Calculated properties

Task: estimate the SevenNet-0 (machine-learned potential) result for cubic Fe12GeSi3 (Pm-3m).
Answer: V/N 11 Å³ per atom